Calculated properties

Q: What does PBEsol (partly with r2SCAN force constants) + T-matrix give for Sn replacing C in 4H-silicon carbide (4H, hexagonal carbon site, neutral charge state) (remark: not checked against measurements; from a small supercell, whose images affect the defect strongly)?
A: The lowest resonance frequency in phonon scattering from the phase shifts, including broad resonances is 3.7 THz.

Task: estimate the r2SCAN result for an In atom (neighbours O at 2.06, 2.07, 2.16 and 2.21 Å; H at 1.84 Å; nearest metal In at 3.24 Å; 1.84 Å from the defect) at an O vacancy holding two H (charge 0; as one H on metal and a hydroxyl; the missing O was bonded to 3 In; nearest metals In at 2.0 Å, In at 2.2 Å, In at 2.3 Å, Zn at 3.0 Å and In at 3.2 Å) in non-crystalline InGaZnO4 (remark: not checked against measurements; a learned potential made the glass; includes a lasting rearrangement of the glass; with the core hole its sign may differ).
Answer: initial-state In 1s core-level shift (CLS) from the mean In binding energy in the defect-free film 0.12 eV and defect-induced initial-state shift in the In 1s binding energy of the same atom 0.27 eV

Q: What does r2SCAN+rVV10//rev-vdW-DF2 give for loss of one H atom from adsorbed CH3NH2 to the surface, forming CH3NH* and H*, on Si-terminated Mo5Si3(110) (remark: the same calculation in rev-vdW-DF2 missed its lab check)?
A: The E_a from the adsorbed reactant is 0.84 eV and the transition-state energy referenced to the vapor-phase reactant is -0.34 eV.

Q: What does DLPNO-CCSD(T)/CBS//B3LYP-D4 plus ωB97M-V/SMD solvation give for the aqueous cleavage of the Si-C bond of Si(OH)2F-CH3 (a cluster model of a low-k organosilicate) by NH2O⁻ (3 further explicit waters, etchant at 1 mol/L, associative path) (remark: this method missed its lab check)?
A: The G(reactant complex) − G(separated reactants) at 25 °C is -31.7 kJ/mol, the relative Gibbs energy of TS1 (Si-O formation, 25 °C, separated reactants taken as zero) is 15.3 kJ/mol, the free-energy difference at 25 °C (first intermediate, an adduct, minus separated reactants) is -14.0 kJ/mol, the Gibbs free energy ΔG at 25 °C of the second transition state, in which the Si–O bond forms and hydrogen is transferred, referenced to infinitely separated reactants is 75.8 kJ/mol, the ΔG(IM2) relative to isolated reactants (adduct, T = 25 °C) is 60.0 kJ/mol and the ΔG_TS3 (relative to separated reactants, Si-C breaking, H transfer, T = 25 °C) is 123.2 kJ/mol.

Task: estimate the r2SCAN result for the H interstitial at Si3N4/polar Al0.25Ga0.75N interfaces (2.0 Å into the amorphous Si3N4 from interface 2, the N face, (000-1), of Al0.25Ga0.75N against Si3N4, bonded to 1 N at charge +1, bonded to 1 N at charge -1) (remark: one site in one model; a metastable level in HSE06; includes a wider rearrangement of the stack; the defect moves or rebonds away from this site; the H stays a proton, with its electrons on the stack's own atoms; not converged with the cell's size; the same calculation in HSE06 missed its lab check).
Answer: 0/-1 trap level above the Al0.25Ga0.75N valence band edge 0.76 eV

Q: What does r2SCAN on HSE06 geometries give for Pt replacing Ga in wurtzite gallium nitride (P63mc) (charge -1, spin 1, about C3v symmetry, nucleus: Ga with 4 N at 1.91 to 1.97 Å, 3.18 Å from the atom with the most spin, mean of 6 alike) (remark: the isotropic part lacks core polarization; in a test radical the isotropic part was over 25% off the all-electron value)?
A: The A_iso(⁶⁹Ga) is -15.1 MHz and the axial hyperfine coupling constant b of ⁶⁹Ga (with A∥ = a + 2b) is 0.94 MHz.

Task: estimate the rev-vdW-DF2 result for Ru(10-11) with one Ru atom 4.4 Å below the surface replaced by In (remark: this method missed its lab check on pure metals).
Answer: substitutional impurity formation energy (μ_In set by gaseous InH3 minus 3/2 H2, μ_Ru by bulk solid Ru) -1.01 eV

Q: What does PBEsol at r2SCAN's lattice give for Al on Sc's site next to interstitial H in cubic Sc2O3 (Ia-3) (charge +1, C1 symmetry, local vibrational mode: the highest of 3, mainly a stretch of O-H) (remark: rough, as the stretch pulls hard on its neighbours)?
A: The harmonic vibrational frequency is 2934 cm^-1.

Task: estimate the PBEsol on HSE06 geometries result for Rh replacing Hf in monoclinic hafnia (charge +1, spin 1, about C1 symmetry, nucleus: O with 1 Rh at 2.09 Å and 3 Hf at 2.17 to 2.30 Å, 2.09 Å from the atom with the most spin).
Answer: ¹⁷O Fermi contact term -1.82 MHz, axial component of the ¹⁷O hyperfine tensor, (A∥ − A_iso)/2 -2.57 MHz, C_Q(¹⁷O) -4.00 MHz and local spin population from Voronoi analysis 0.024 electrons

Q: What does harmonic transition-state theory on rev-vdW-DF2 give for the reaction SiH2SiH2* → 2 SiH2* on Si/Ti-terminated Ti5Si3(0001) (remark: this method missed its lab check on barriers; the program warned about an electronic state)?
A: The log10 of the forward rate constant in s⁻¹ at 200 °C is 5.5, the log10 of the forward rate constant in s⁻¹ at 300 °C is 6.8, the log10 of the forward rate constant in s⁻¹ at 400 °C is 7.8 and the log₁₀(k_−1/s⁻¹), reverse step, per site with θ = 1 for each reacting adsorbate, T = 300 °C is 1.6.

Q: What does r2SCAN give for Al on Zr's site next to Ca on Zr's site in monoclinic ZrO2 (P21/c) (charge -3) (remark: such values missed their lab check)?
A: The initial-state ΔBE(O 1s) vs. defect-free crystal (single atom at r = 4.3 Å from defect center) is -0.86 eV.

Q: What does r2SCAN give for an O atom (bonded to 4 In; 3.80 Å from the defect) at an O vacancy with one H 4.1 Å away (charge +1; as H on metal; the missing O was bonded to 4 In; the metals nearest to the vacant site are In at 2.2 Å, In at 2.3 Å, In at 2.5 Å, In at 2.7 Å and Zn at 2.9 Å) in amorphous In-Zn-O with In:Zn = 5:1 (remark: not checked against measurements; a learned potential made the glass; without the cell's charged background, about 0.2 eV higher per unit of positive charge; with the core hole its sign may differ)?
A: The initial-state O 1s core-level shift (CLS) from the mean O binding energy in the defect-free film is 0.17 eV and the defect-induced initial-state shift in the O 1s binding energy of the same atom is -0.03 eV.

Task: estimate the transition-state theory on RPBE with r2SCAN+rVV10's prefactor result for Bi/Zn(0001) (single adatom, B step, triangular microfacet) (remark: the same calculation in r2SCAN+rVV10 missed its lab check on barriers; the adatom is metastable, as it's lower once it enters or rearranges the surface).
Answer: hop frequency per pathway along the bottom of the step at 25 °C 2.8e+06 s⁻¹, hop frequency per pathway along the bottom of the step at 100 °C 3.8e+07 s⁻¹, hop frequency per pathway along the bottom of the step at 250 °C 7.7e+08 s⁻¹ and hop frequency per pathway along the bottom of the step at 400 °C 4e+09 s⁻¹

Q: What does r2SCAN+rVV10 give for a loss peak (mostly the Si-H stretch of SiH bonded to three Si) in the infrared difference spectrum (after less before, reacting groups only, field normal to the surface, 20 cm-1 line width) of the step Si-H* + CoCp2 → Si-C5H5* + CoH(C5H5) on H–Si(100)(2×1) with one Si–H bond per dimer atom (cell area 1.2 nm²) (remark: not checked against measurements; the product may have lower forms)?
A: The infrared (IR) absorption intensity lost per simulation cell, as for one line of the same height is 53 km/mol.

Q: What does r2SCAN give for a Sb–B defect pair (Sb_Si–B_Ge) in zinc-blende Si0.5Ge0.5 (an ordered alloy, charge 0, C3v symmetry, local vibrational mode: the highest of 3, 2-fold degenerate)?
A: The harmonic vibrational frequency is 618 cm^-1, the ω_harm (64-site cell, 1 k-point) is 628 cm^-1 and the harmonic wavenumber ν̃ after ¹¹B → ¹⁰B isotope substitution of the defect boron atom is 643 cm^-1.

Task: estimate the r2SCAN result for a H–vacancy defect pair (H_i–Va_As) in zinc-blende gallium arsenide (F-43m) (total magnetization (μB): 1 for q = +1, 0 for q = 0) (remark: one charge is never the lowest (negative U); one vibration describes it poorly; from an extrapolated curve; such values missed their lab check).
Answer: Huang–Rhys factor S for relaxation in charge state +1 from the geometry of charge state 0 64